Compound; Case; Theory; Remark; Result
bare W(110); "reaction MoO2Cl2 → MoO2Cl* + Cl* at a full inhibitor layer of aniline (bound by aniline → C6H6N* + ½ H2; 2.0 per nm²), 1.48 nm² cell"; r²SCAN+rVV10; an unconfirmed saddle; "Mo–Cl distance between the reacting atoms in the transition state 2.94 Å; Mo–W distance between the reacting atoms in the transition state 2.53 Å; Cl–W distance between the reacting atoms in the transition state 2.53 Å"
bare Pt(111); "reaction MoCl5 → MoCl4* + Cl* at a full inhibitor layer of acetylacetone (enol) (bound by Hacac → C5H7O2* + ½ H2; 2.4 per nm²), less one molecule per cell,, 1.67 nm² cell"; r²SCAN+rVV10; -; "Mo–Cl distance between the reacting atoms in the transition state 3.21 Å; Mo–Pt distance between the reacting atoms in the transition state 2.54 Å; Cl–Pt distance between the reacting atoms in the transition state 2.48 Å"
pristine (100) surface of TiN; "reaction MoO2Cl2 → MoO2Cl* + Cl* at a full inhibitor layer of hexamethyldisilazane (bound by SiMe3(NHSiMe3) → Si2C6H18N* + ½ H2; 1.7 per nm²), less one molecule per cell,, 1.78 nm² cell"; r²SCAN+rVV10; its electronic state is in doubt; "Mo–Cl distance between the reacting atoms in the transition state 3.74 Å; Cl–Ti distance between the reacting atoms in the transition state 2.77 Å"
bare (110) face of molybdenum; "reaction MoCl5 → MoCl4* + Cl* at a full inhibitor layer of acetylacetone (enol) (bound by Hacac → C5H7O2* + ½ H2; 3.3 per nm²), less one molecule per cell,, 1.54 nm² cell"; r²SCAN+rVV10; an unconfirmed saddle; "smaller reactive Mo-Cl separation at the transition state 2.56 Å; longer of the two reacting Mo-Cl distances at the TS 3.25 Å; transition-state Mo–Mo separation at the reaction centre 3.10 Å"
bare Co(0001); "reaction MoCl5 → MoCl4* + Cl* at a full inhibitor layer of (dimethylamino)trimethylsilane (bound by SiMe3(NMe2) → SiC5H14N* + ½ H2; 2.0 per nm²), 1.47 nm² cell"; r²SCAN+rVV10; "an unconfirmed saddle; the inhibitors move aside, over an unknown barrier"; "Mo–Cl distance between the reacting atoms in the transition state 3.41 Å; Mo–Co distance between the reacting atoms in the transition state 2.79 Å; Cl–Co distance between the reacting atoms in the transition state 2.31 Å"